Crystal; Case; Functional; Remark; Result
amorphous SiO2 with 4.1 OH per nm²; "reaction O-H* + HfCl4 → O-HfCl3* + HCl at a full inhibitor layer of (dimethylamino)dimethyl(3,3,3-trifluoropropyl)silane (bound by SiMe2(C2H4CF3)(NMe2) + H* → SiC5H10F3* + C2H7N; 2.1 per nm²), less one molecule per cell,, 1.45 nm² cell"; r2SCAN+rVV10; "one patch of a glass that a learned potential made; the slab has a lower form"; "Bader charge of the reacting O atom at the transition state -1.47 e; Bader charge of the reacting H atom at the transition state 0.48 e; Bader charge of the reacting Hf atom at the transition state 2.48 e; Bader charge of the reacting Cl atom at the transition state -0.52 e"
amorphous MoO3 with 4.1 OH per nm² (a model of molybdenum's native oxide); reaction O-H* + Mo(MeCp)(CO)2(NO) → O-Mo(CO)2(NO)* + MeCpH (Mo(MeCp)(CO)2(NO) = dicarbonyl(methylcyclopentadienyl)(nitrosyl)molybdenum), 1.46 nm² cell; r2SCAN+rVV10; one patch of a glass that a learned potential made; "Bader charge of the reacting O atom at the transition state -1.08 e; Bader charge of the reacting H atom at the transition state 0.42 e; Bader charge of the reacting Mo atom at the transition state 1.80 e"
amorphous HfO2 film surface with an areal OH density of 6.7/nm²; "reaction C6H6O3P* + H* → C6H6 + HO3P* at a full inhibitor layer of phenylphosphonic acid (bound by PhPO3H2 + OH* → PC6H5O3* + H* + H2O; 3.3 per nm²), supercell area of 1.19 nm²"; r2SCAN+rVV10; one patch of a glass that a learned potential made; "Bader charge of the reacting O atom at the transition state -1.34 e; Bader charge of the reacting P atom at the transition state 3.48 e; Bader charge of the reacting C atom at the transition state -0.23 e; Bader charge of the reacting H atom at the transition state 0.17 e"
clean TiN (100) facet; "reaction [C4H7O2]* + Mo(CO)6 → [C4H7O2]Mo(CO)5* + CO at a full inhibitor layer of butanoic acid (bound by nPrCOOH → C4H7O2* + ½ H2; 5.6 per nm²), less one molecule per cell,, supercell area of 1.78 nm²"; r2SCAN+rVV10; an unconfirmed saddle; "Bader charge of the reacting O atom at the transition state -1.26 e; Bader charge of the reacting Mo atom at the transition state 1.44 e; Bader charge of the reacting C atom at the transition state 1.00 e"
OH-covered wurtzite CoO(0001) (5.7 bridging OH/nm²) as a model for the native oxide on Co; "reaction O-[C6H11]* + Ru(EtCp)2 → O-Ru(EtCp)* + [C6H11]EtCp* (Ru(EtCp)2 = bis(ethylcyclopentadienyl)ruthenium) at a full inhibitor layer of 3-hexyne (bound by hexyne + H* → C6H11*; 2.8 per nm²), less one molecule per cell,, supercell area of 1.40 nm²"; r2SCAN+rVV10; an unconfirmed saddle; "Bader charge of the reacting O atom at the transition state -1.24 e; Bader charge of the reacting Ru atom at the transition state 0.73 e"
amorphous InGaZnO4 with 6.9 OH per nm²; "reaction O-H* + Ru(tmm)(CO)3 → O-Ru(CO)3(tmm·H)* (Ru(tmm)(CO)3 = tricarbonyl(trimethylenemethane)ruthenium) at a full inhibitor layer of aniline (bound by aniline + OH* → C6H6N* + H2O; 4.3 per nm²), less one molecule per cell,, 1.16 nm² cell"; r2SCAN+rVV10; "one patch of a glass that a learned potential made; the slab has a lower form"; "Bader charge of the reacting O atom at the transition state -1.16 e; Bader charge of the reacting H atom at the transition state 0.41 e; Bader charge of the reacting Ru atom at the transition state 1.05 e; Bader charge of the reacting C atom at the transition state -0.17 e"
hydroxylated wz-ZnO(0001) slab with a bridging OH surface density of 5.6 nm⁻²; "reaction HfCl4 → HfCl3* + Cl* at a full inhibitor layer of butanethiol (bound by BuSH + OH* → C4H9S* + H2O; 5.5 per nm²), supercell area of 1.44 nm²"; r2SCAN+rVV10; "an unconfirmed saddle; other bonds change too; the polar slab has an unscreened field"; "Bader charge of the reacting O atom at the transition state -1.29 e; Bader charge of the reacting Zn atom at the transition state 1.25 e; Bader charge of the reacting Hf atom at the transition state 2.40 e; Bader charge of the reacting Cl atom at the transition state -0.67 e"
hydroxylated rutile SnO2(110), with 4.7 terminal OH and 4.7 bridging OH per nm²; reaction O-H* + HfCl4 → O-HfCl3* + HCl, 1.29 nm² cell; r2SCAN+rVV10; sensitive to the slab's thickness; "Bader charge of the reacting O atom at the transition state -1.29 e; Bader charge of the reacting H atom at the transition state 0.58 e; Bader charge of the reacting Hf atom at the transition state 2.56 e; Bader charge of the reacting Cl atom at the transition state -0.70 e"